Calculated properties

Q: What does PBEsol+DMFT give for VWZn (space group P3m1) (-2% biaxial strain in the (11-20) plane)?
A: The largest persistent d-electron local moment in the paramagnet is 0.222 μ_B, the maximum instantaneous local moment of a d shell is 1.869 μ_B and the quasiparticle mass enhancement is 1.177.

Q: What does PBEsol+DMFT give for TaVNi12In2 (space group I4/mmm)?
A: The largest persistent d-electron local moment in the paramagnet is 0.193 μ_B, the maximum instantaneous local moment of a d shell is 1.885 μ_B and the quasiparticle mass enhancement is 1.337.

Task: estimate the PBEsol+DMFT result for FeMn4In5 (space group P4/mmm).
Answer: largest persistent d-electron local moment in the paramagnet 3.161 μ_B and maximum instantaneous local moment of a d shell 3.382 μ_B

Q: What does PBEsol+DMFT give for VB2F8 (space group C2/m)?
A: The largest persistent d-electron local moment in the paramagnet is 2.988 μ_B and the maximum instantaneous local moment of a d shell is 3.001 μ_B.

Task: estimate the PBEsol+DMFT result for Mn2Zn5Ga (space group Pbam).
Answer: largest persistent d-electron local moment in the paramagnet 2.490 μ_B and maximum instantaneous local moment of a d shell 2.883 μ_B

Task: estimate the PBEsol+DMFT result for Hf3RuC2N2 (space group R-3m).
Answer: largest persistent d-electron local moment in the paramagnet 0.099 μ_B, maximum instantaneous local moment of a d shell 1.470 μ_B and quasiparticle mass enhancement 1.069

Task: estimate the PBEsol+DMFT result for Zn2Fe3Ge (space group R-3m).
Answer: largest persistent d-electron local moment in the paramagnet 1.509 μ_B, maximum instantaneous local moment of a d shell 2.149 μ_B and quasiparticle mass enhancement 3.924

Q: What does PBEsol+DMFT give for Ni4AgSe8 (space group F-43m)?
A: The largest persistent d-electron local moment in the paramagnet is 0.115 μ_B, the maximum instantaneous local moment of a d shell is 1.098 μ_B and the quasiparticle mass enhancement is 1.149.

Q: What does PBEsol+DMFT give for MnNbSe3 (space group P21/m) (in the unit cell of MnVSe3)?
A: The largest persistent d-electron local moment in the paramagnet is 3.558 μ_B and the maximum instantaneous local moment of a d shell is 3.731 μ_B.

Q: What does PBEsol+DMFT give for NiAu2CuSn4 (space group C2/m)?
A: The largest persistent d-electron local moment in the paramagnet is 0.035 μ_B, the maximum instantaneous local moment of a d shell is 0.947 μ_B and the quasiparticle mass enhancement is 1.056.

Task: estimate the PBEsol+DMFT result for CuAs2O6 (space group P-1) (-2.4% [010] uniaxial strain).
Answer: largest persistent d-electron local moment in the paramagnet 0.843 μ_B and maximum instantaneous local moment of a d shell 0.933 μ_B

Task: estimate the PBEsol+DMFT result for BaRhCoSn2 (space group P4/nmm).
Answer: largest persistent d-electron local moment in the paramagnet 0.456 μ_B, maximum instantaneous local moment of a d shell 1.448 μ_B and quasiparticle mass enhancement 1.410

Q: What does PBEsol+DMFT give for CoCuAl4O8 (space group F-43m)?
A: The largest persistent d-electron local moment in the paramagnet is 2.850 μ_B and the maximum instantaneous local moment of a d shell is 2.875 μ_B.

Q: What does PBEsol+DMFT give for NbPt5Zn2 (space group I4/mmm) (-3% biaxial strain in the (001) plane)?
A: The largest persistent d-electron local moment in the paramagnet is 0.080 μ_B, the maximum instantaneous local moment of a d shell is 1.708 μ_B and the quasiparticle mass enhancement is 1.033.

Task: estimate the PBEsol+DMFT result for Rh2CoAl3 (space group P4/mmm).
Answer: largest persistent d-electron local moment in the paramagnet 0.244 μ_B, maximum instantaneous local moment of a d shell 1.353 μ_B and quasiparticle mass enhancement 1.411

Q: What does PBEsol+DMFT give for Rh2AgGe (space group Fm-3m)?
A: The largest persistent d-electron local moment in the paramagnet is 0.062 μ_B, the maximum instantaneous local moment of a d shell is 1.179 μ_B and the quasiparticle mass enhancement is 1.175.

Task: estimate the PBEsol+DMFT result for Co2Pb5 (space group R-3m) (in the unit cell of Pt2Pb5).
Answer: largest persistent d-electron local moment in the paramagnet 0.571 μ_B, maximum instantaneous local moment of a d shell 1.518 μ_B and quasiparticle mass enhancement 1.664

Task: estimate the PBEsol+DMFT result for Ba3NbFe2S9 (space group P-3m1).
Answer: largest persistent d-electron local moment in the paramagnet 2.871 μ_B and maximum instantaneous local moment of a d shell 3.060 μ_B

Task: estimate the PBEsol+DMFT result for SrCuO2 (space group Cmcm) (+2% uniaxial strain along [010], other dimensions held).
Answer: largest persistent d-electron local moment in the paramagnet 0.932 μ_B and maximum instantaneous local moment of a d shell 0.974 μ_B

Task: estimate the PBEsol+DMFT result for Ca2CoI6 (space group P-31m) (at 1 GPa).
Answer: largest persistent d-electron local moment in the paramagnet 2.972 μ_B and maximum instantaneous local moment of a d shell 2.979 μ_B

Task: estimate the PBEsol+DMFT result for CrGeAl2 (space group I4/mmm).
Answer: largest persistent d-electron local moment in the paramagnet 1.837 μ_B and maximum instantaneous local moment of a d shell 2.572 μ_B

Q: What does PBEsol+DMFT give for CrAl3 (space group I4/mmm) (remark: not the ground state)?
A: The largest persistent d-electron local moment in the paramagnet is 2.033 μ_B and the maximum instantaneous local moment of a d shell is 2.683 μ_B.

Q: What does PBEsol+DMFT give for NaRuS3 (space group R-3)?
A: The largest persistent d-electron local moment in the paramagnet is 0.100 μ_B, the maximum instantaneous local moment of a d shell is 1.535 μ_B and the quasiparticle mass enhancement is 1.090.

Task: estimate the PBEsol+DMFT result for Mn2Rh5Cu (space group I4/mmm) (at 12 GPa) (remark: not the ground state).
Answer: largest persistent d-electron local moment in the paramagnet 3.052 μ_B and maximum instantaneous local moment of a d shell 3.362 μ_B